| Crystal | Space group | measured | Method | Result |
|---|---|---|---|---|
| Tl-2201 (Tl-2201) | I4/mmm | - | r2SCAN | log-log slope of magnetic moment versus volume 1.70; bulk modulus (K) 81.8 GPa |
| orthorhombic Bi3Zn2Sr2 | Cmcm | - | r2SCAN+rVV10 | ε″ (interband, 0.5 eV) 14; ε″ (interband, 0.75 eV) 18; ε″ (interband, 1 eV) 13; ε″ (interband, 1.25 eV) 13; ε″ (interband, 1.5 eV) 17; ε″ (interband, 2 eV) 19 |
| tetragonal Pd2Ni | I4/mmm | - | r2SCAN | modulus of the palladium nuclear quadrupole coupling e²Qq/h 7.91 MHz; maximum palladium nuclear quadrupole resonance (NQR) frequency 2.37 MHz |
| 39H-silicon carbide | - | SiC (phase not stated): cohesive energy 1185 kJ/mol; SiC (α, P63mc): density 3.2 g/cm³ (ceramic, sintered) | r2SCAN | E_hull 0.0 meV/atom; cohesive energy per atom 6.44 eV/atom; calculated density 3.22 g/cm3 |
| rhombohedral ZnIr2Ba | R3m | - | r2SCAN | K0 92 GPa |
| rhombohedral Al9Ni3Sc | R32 | - | r2SCAN | Vzz(Sc) 0.38 ×10²¹ V/m²; electric field gradient asymmetry η at the scandium nucleus 0.00; modulus of the scandium nuclear quadrupole coupling e²Qq/h 2.01 MHz; maximum scandium nuclear quadrupole resonance (NQR) frequency 0.430 MHz; Vzz(Ni) 0.97 ×10²¹ V/m²; electric field gradient asymmetry η at the nickel nucleus 0.79 |
| Hf2PdPt5 | Pbam | - | r2SCAN | wavelength of the dip in reflectivity 520 nm; R_min at the reflectivity dip 55 % |
| orthorhombic VMgFrF6 | Imma | - | r2SCAN+U | mean atomic volume 15.6 Å³ per atom |
| rhombohedral Zr2HfSrN4 | R3m | - | r2SCAN | per-atom electron population of the occupied Hf(5d) states 2.1; occupied Hf 5d band centre relative to EF -4.70 eV; per-atom electron population of the occupied Zr(4d) states 2.4; occupied Zr 4d band centre relative to EF -4.23 eV; per-atom electron population of the occupied N(2p) states 4.3; occupied N 2p band centre relative to EF -4.53 eV |
| Ag8BiSe6 | R-3 | - | r2SCAN | unscreened intraband plasma energy 1.41 eV; minimum principal-axis bare plasma energy ħω_p,min 1.10 eV; lowest plasmon excitation energy 12.63 eV; total solar absorptance of an opaque surface 67 %; daylight transmission at 10 nm thickness 37 %; width of the photon-energy range with hyperbolic dispersion 0.00 eV |
| MgNi5Al4 | P4/mmm | - | r2SCAN | ΔHf -0.57 eV/atom |
| trigonal CdRbAsCl6 | P312 | - | r2SCAN+rVV10 | modulus of the chlorine nuclear quadrupole coupling e²Qq/h 21.9 MHz; maximum chlorine nuclear quadrupole resonance (NQR) frequency 12.3 MHz |
| tetragonal BiAl2Sc5 | I4/mcm | - | r2SCAN | mean net atomic charge of Sc from Bader analysis 1.20 e; mean net atomic charge of Al from Bader analysis -2.02 e; mean net atomic charge of Bi from Bader analysis -1.98 e |
| orthorhombic NpO2Cl2 | Pnma | - | r2SCAN+U | mean net atomic charge of Np from Bader analysis 2.80 e; mean net atomic charge of O from Bader analysis -0.84 e; mean net atomic charge of Cl from Bader analysis -0.56 e |
| monoclinic platinum(IV) sulfate (Pt(SO4)2) | P2_1/c | - | r2SCAN+rVV10 shifted to the HSE06 gap | zero-frequency electronic refractive index 2.85; clamped-ion dielectric permittivity ε(∞) 8.12; real refractive index (589 nm) 1.78; optical anisotropy Δn in the long-wavelength limit 0.701; 589 nm birefringence 0.978; threshold energy for direct absorption of 1 per micrometer 0.94 eV |
| hexagonal Bi2InCa2 | P6_3/mmc | - | r2SCAN+rVV10 | real part of the dielectric function at 633 nm -1.9; imaginary dielectric function ε2(633 nm) 17 |
| triclinic CuHTe | P-1 | - | r2SCAN+rVV10 | N(EF) including spin-orbit coupling 0.22 per eV per atom |
| rhombohedral ordered CdTe0.5Se0.5 | R3m | - | r2SCAN+rVV10 | computed smallest direct gap 0.62 eV; computed fundamental gap including spin–orbit effects 0.37 eV |
| tetragonal sodium tantalate | P4/mbm | NaTaO3 (orthorhombic, Pnma): band gap 4.1 eV (direct) | r2SCAN | computed Eg 2.83 eV |
| trigonal Bi7Zr10 | P-31m | - | r2SCAN | color coordinate L* 75; CIELAB a* (+ red, − green) 2; colour coordinate b* 4; CIE 1976 a,b chroma 5 |
| BaCdBiF | P4/nmm | - | r2SCAN+rVV10 | K0 43 GPa |
| monoclinic Sb2AsP | Cm | - | HSE06 | computed Eg 0.39 eV |
| trigonal LiNaSiF6 | P312 | - | HSE06 | computed Eg 10.29 eV |
| Zn3InSb3 | R-3 | - | r2SCAN+rVV10 | mean atomic volume 25.1 Å³ per atom |